Simulation summary

When GaIn6As2PSb4 in Cm, monoclinic is calculated with DFT-r2SCAN, the ΔH_mix relative to In6GaAs3Sb4 (Cm) and In6GaP3Sb4 (Cm) is -1.621 meV/atom.